low-density a-InGaZnO4 model with ρ = 5.24 g·cm⁻³, Zn atom (bonded to 3 O at 1.85 to 1.91 Å), defect-free, quenched sample 3 | r2SCAN (remark: such values missed their lab check; a learned potential made the glass) | nuclear quadrupole coupling constant C_Q of ⁶⁷Zn: 53.8 MHz | EFG asymmetry parameter η: 0.32